Calculated properties

r²SCAN gives an O atom (bonded to 1 Ga and 3 Zn at 1.85 to 2.26 Å) in amorphous Ga-Zn-O with Ga:Zn = 1:2 (undefected host, quenched structure no. 2) (remark: such values missed their lab check; a learned potential made the glass) an electric quadrupole coupling constant C_Q of the O-17 nucleus of 2.23 MHz and an asymmetry parameter η of the electric field gradient tensor of 0.78.
HSE06 on r2SCAN geometries predicts that an O atom (bonded to 4 In; 3.32 Å from the defect) at an O vacancy holding two H (charge 0; as two H on metals; the missing O was bonded to 3 In and 1 Zn; nearest metals In at 2.1 Å, In at 2.3 Å, Zn at 2.3 Å, In at 2.4 Å and Zn at 2.9 Å) in amorphous InGaZnO₄ (remark: such values missed their lab check; a learned potential made the glass; includes a lasting rearrangement of the glass) has an electric quadrupole coupling constant C_Q of the O-17 nucleus of 2.07 MHz.
LAK on r2SCAN geometries predicts that an O atom (bonded to 2 In and 1 Ga; 2.89 Å from the defect) at an O vacancy holding two H (charge +2; as one H on metal and a hydroxyl; the missing O was bonded to 3 In; nearest metals In at 1.8 Å, In at 2.3 Å, In at 2.3 Å, In at 3.2 Å and In at 3.6 Å) in amorphous In-Ga-Zn oxide (In:Ga:Zn = 10:1:1) (remark: such values missed their lab check; a learned potential made the glass) has an electric quadrupole coupling constant C_Q of the O-17 nucleus of 4.53 MHz.
HSE06 on r2SCAN geometries gives an O atom (neighbours Zn at 1.95 Å (which has 4 O), In at 2.14 Å (6 O), In at 2.17 Å (5 O), In at 2.19 Å (6 O); 2.89 Å from the defect) at an O vacancy holding two H (charge 0; as two H on metals; the missing O was bonded to 2 In and 1 Zn; nearest metals In at 2.1 Å, In at 2.1 Å, Zn at 2.2 Å, In at 3.2 Å and Zn at 3.2 Å) in a-In–Ga–Zn–O with cation ratio In:Ga:Zn = 5:1:3 (remark: such values missed their lab check; a learned potential made the glass) an electric quadrupole coupling constant C_Q of the O-17 nucleus of -1.82 MHz and an asymmetry parameter η of the electric field gradient tensor of 0.74.
r2SCAN with semicore states gives an O atom (bonded to 1 In and 2 Ga at 1.85 to 2.14 Å) (the higher in coupling of 2 such) in amorphous In-Ga-Zn oxide (In:Ga:Zn = 1:3:2) (defect-free, quenched sample 7) (remark: such values missed their lab check; a learned potential made the glass) an electric quadrupole coupling constant C_Q of the O-17 nucleus of 5.75 MHz.
r²SCAN gives an O atom (bonded to 2 In, 1 Ga and 1 Zn; 2.66 Å from the defect) at an O vacancy holding one H (charge -1; as H on metal; the missing O was bonded to 1 In, 1 Ga and 2 Zn; nearest metals In at 1.4 Å, In at 2.1 Å, In at 2.1 Å, Zn at 3.0 Å and Ga at 3.4 Å) in amorphous In-Ga-Zn oxide (In:Ga:Zn = 4:2:3) (remark: such values missed their lab check; a learned potential made the glass; metals trap two of the electrons, and in HSE06 such forms are almost never as stable as charge +1) an electric quadrupole coupling constant C_Q of the O-17 nucleus of 2.11 MHz and an asymmetry parameter η of the electric field gradient tensor of 0.85.
HSE06 on r2SCAN geometries gives an O atom (bonded to 2 Ga and 1 Zn; 3.09 Å from the defect) at interstitial H (charge -1; as a hydroxyl; nearest metals In at 2.7 Å, In at 2.8 Å, In at 2.8 Å, Ga at 2.9 Å and Zn at 3.3 Å) in a-In–Ga–Zn–O with cation ratio In:Ga:Zn = 3:1:2 (remark: such values missed their lab check; a learned potential made the glass; it may ionize in a larger cell; metals trap two of the electrons, and in HSE06 such forms are almost never as stable as charge +1) an electric quadrupole coupling constant C_Q of the O-17 nucleus of 4.98 MHz.
HSE06 on r2SCAN geometries predicts that an O atom (bonded to 1 In, 1 Ga and 2 Zn; 3.98 Å from the defect) at interstitial H (charge -1; as H on metal; nearest metals In at 1.8 Å, In at 2.0 Å, In at 3.0 Å, Ga at 3.0 Å and Zn at 3.2 Å) in a-In–Ga–Zn–O with cation ratio In:Ga:Zn = 2:1:2 (remark: such values missed their lab check; a learned potential made the glass; usually not the lowest form at this charge) has an electric quadrupole coupling constant C_Q of the O-17 nucleus of 3.56 MHz.